Calculated properties

amorphous SiO2 with an OH coverage of 4.1 nm⁻², etch step (*O)3Si(OH) + FNO(g) → (*O)3SiF + OH(NO)(g) (FNO replacing OH), reactant-state bonds at one Si centre: r(Si–O) = 1.59/1.61/1.64/1.65 Å, cell area = 1.45 nm² by transition-state theory on ωB97M-V//r²SCAN+rVV10 (remark: r2SCAN+rVV10 missed its lab check on barriers; a lower path may exist; one patch of a glass that a learned potential made; one site of one small amorphous model; the saddle may be that of another motion; the surface is metastable, as it has a lower form) => log10 of the rate of crossing the barrier in s⁻¹ (from the gas at 1 Torr, per free site, 25 °C) -4.8, log10 of the rate of crossing the barrier in s⁻¹ (from the gas at 1 Torr, per free site, 250 °C) -2.6, log10 of the rate of crossing the barrier in s⁻¹ (from the gas at 1 Torr, per free site, 600 °C) -1.2, log10 of the rate constant of crossing the barrier in s⁻¹ (from the adsorbed state, 25 °C) -0.2, log10 of the rate constant of crossing the barrier in s⁻¹ (from the adsorbed state, 250 °C) 4.7, log10 of the rate constant of crossing the barrier in s⁻¹ (from the adsorbed state, 600 °C) 7.3
H-covered Si(001)-2×1 with rebonded SB steps, reaction Si3H8(g) + H* → SiH3* + Si2H6(g) (exchange with a surface group; the molecule's Si atom gives one of its own H atoms to the leaving group, and takes the surface's) at a surface Si atom that is rebonded to a step, 4.73 nm² cell by transition-state theory on ωB97M-V//r²SCAN+rVV10 with a CCSD(T) cluster correction (remark: not checked against measurements; a lower path may exist) => log10 of the rate of crossing the barrier in s⁻¹ (from the gas at 1 Torr, per free site, 400 °C) -10.2, log10 of the rate of crossing the barrier in s⁻¹ (from the gas at 1 Torr, per free site, 600 °C) -7.5, log10 of the rate of crossing the barrier in s⁻¹ (from the gas at 1 Torr, per free site, 800 °C) -5.8, log10 of the rate of crossing the barrier in s⁻¹ (from the gas at 1 Torr, per free site, 1000 °C) -4.6, log10 of the rate constant of crossing the barrier in s⁻¹ (from the adsorbed state, 400 °C) -2.4, log10 of the rate constant of crossing the barrier in s⁻¹ (from the adsorbed state, 600 °C) 1.0